DFT results

Formula & Space group & System & Functional & Remark & Result & measured \\
\hline
TiCrC$_2$ & R$\bar{3}$m & - & LDA & - & average DOS within approximately ±0.4 eV of the Fermi level 0.541 states/eV per atom & - \\
Bi$_2$O$_2$Te(101) & I4/mmm & t$_{film}$ = 3.8 Å & PBEsol+D3(BJ) & doubtful: it includes the strain energy of another functional's geometry & specific surface energy 1.0 J m⁻² & - \\
Hf$_3$S$_5$Te & R3 & - & PBE+D3(BJ) & - & cell volume per atom 23 Å^3/atom & - \\
SrInAl$_2$As & P3m1 & - & PBEsol & - & average DOS within approximately ±0.4 eV of the Fermi level 0.377 states/eV per atom & - \\
As$_3$P(10$\bar{1}$1) & R$\bar{3}$m & t$_{film}$ = 10.8 Å & PET-OMAD-S (machine-learned potential) & - & specific surface energy 0.2 J m⁻² & - \\
Sr$_2$F$_3$Cl(11$\bar{2}$0) & R3m & t$_{film}$ = 4.2 Å & PBEsol+D3(BJ) & - & conduction band minimum below the vacuum level 0.7 eV & - \\
Mo3S4Se2 & Cm & sheet, 1 layer & PBE+D3(BJ) & doubtful & conduction band minimum below the vacuum level 4.3 eV & - \\
rock-salt ZnO(001) & - & t$_{film}$ = 8.5 Å & PBEsol & - & VBM depth below vacuum 5.2 eV & ZnO (P63mc): ionisation energy 7.3 eV (n-type, depends on adsorbed gases) \\
InGaO$_3$ & R$\bar{3}$ & neutral native O interstitial ($\mathrm{O_{i}}$), 40-site supercell & HSE06@PBE & - & theoretical largest eigenvalue gap in the neighborhood of the Fermi level 3.014 eV; theoretical occupied-unoccupied gap 3.014 eV & undoped InGaO3 (β-Ga2O3 type, C2/m): band gap 3.3 eV (approximate) \\
TiSnS$_2$Se$_2$ & C2/m & freestanding sheet, 1L & PBE+rVV10L & doubtful: it includes the strain energy of another functional's geometry & enthalpy of formation -0.7 eV atom⁻¹ & - \\
NbMoS4 & Cm & sheet, 1 layer & PBE & doubtful: it includes the strain energy of another functional's geometry & enthalpy of formation -1.0 eV atom⁻¹ & - \\
RuCoGaAl & P4mm & - & SevenNet-0 (machine-learned potential) & - & elastic modulus C$_{44}$ 72.72 GPa; Voigt-Reuss-Hill Poisson ratio ν$_{VRH}$ 0.364; longitudinal acoustic velocity (polycrystalline average) 5.775 km/s; transverse wave speed c$_T$ in a polycrystalline solid 2.670 km/s; Debye temperature from elastic constants 382.5 K & - \\
SnGe3 & R3m & (11-20) surface, 6.4 Å film, hydrogen-capped & RPBE & - & conduction band minimum below the vacuum level 3.6 eV & - \\
Mg3CdSSeTe2 & Pmm2 & - & PBEsol & - & average nearest-neighbor distance around Mg (CN = 4) 2.656 Å & - \\
Cs$_2$ClI(11$\bar{2}$0) & R$\bar{3}$m & t$_{film}$ = 10.0 Å & SCAN & - & conduction band minimum below the vacuum level 0.9 eV & - \\
NiS & - & thin film exposing the (001) face, t ≈ 14 Å, outermost S atoms replaced with O & r2SCAN & doubtful & workfunction 5.4 eV & - \\